First-principles data

Calculations on VRu (space group P4/mmm, #123) with rMS-RPBEl yield a formation energy of -0.3 eV per atom.

With SG4, we obtain for ZnBeSe2 (space group I-42d, #122) a formation energy of -0.7 eV per atom.

Calculations on CsBaP (space group P4/nmm, #129) with GGA-PBEsol yield a formation energy of -0.7 eV per atom.

Calculations on Y2InSi (space group Amm2) with GGA-PBEsol yield a formation energy of -0.7 eV per atom.